Simulation summary

(110)-oriented chalcopyrite zinc tin nitride surface, 8.4-Å-thick slab
functional: r2SCAN+SOC
ionization potential: 5.54 eV

AgBiOSe (P4/nmm), (101) surface, 11.0 Å film
functional: N12
ionization potential: 4.60 eV